At the r2SCAN level, the (101) surface of Ni2InGe (P21/m) (no spin) shows an E_vac − E_F of 4.2 eV.

According to r2SCAN+rVV10, the (001) surface of BaCuAs2 (Cmcm) has an E_vac − E_F of 3.6 eV.

According to r2SCAN, the CdPd₃La₂(001) surface (Pnma, #62) has an E_vac − E_F of 3.2 eV.

According to r2SCAN, the AlNb₃N(130) surface (Cmcm, #63) has an E_vac − E_F of 4.2 eV.

At the r2SCAN level, the Zr₂ScSb(001) surface (I4̄, #82) shows an E_vac − E_F of 3.5 eV.

According to r2SCAN+rVV10, the (100) surface of La5Ge3N (I4/mcm) has an E_vac − E_F of 2.3 eV.

At the PBEsol level, the scandium digermanide(151) surface (Cmcm, #63) shows an E_vac − E_F of 3.7 eV.

According to r2SCAN, the (02-21) surface of AgAu (R-3m) has an E_vac − E_F of 4.6 eV.

According to r2SCAN, the Fe₃Mn₂Ge(101̄0) surface (P6₃/mmc, #194) has an E_vac − E_F of 4.3 eV.

At the r2SCAN level, the (131) surface of Hf3Ni2Si3 (Cmcm) (no spin) shows an E_vac − E_F of 4.4 eV.

At the r2SCAN level, the Cu₁₉Ge(115) surface (P4/mmm, #123) shows an E_vac − E_F of 4.8 eV.

At the r2SCAN+rVV10 level, the inverse trirutile Mn₂TeO₆(110) surface (P4₂/mnm, #136) shows an E_vac − E_F of 6.0 eV.

At the r2SCAN level, the (013) surface of TiCuSi (Pnma) shows an E_vac − E_F of 4.3 eV.

At the r2SCAN level, the AgLaSi₂(021) surface (Cmcm, #63) shows an E_vac − E_F of 2.6 eV.

According to r2SCAN+rVV10, the SnInTe₂(213̄4) surface (R3̄m, #166) has an E_vac − E_F of 4.4 eV.

At the r2SCAN+rVV10 level, the Al₅Sr(303̄1) surface (P6/mmm, #191) shows an E_vac − E_F of 3.6 eV.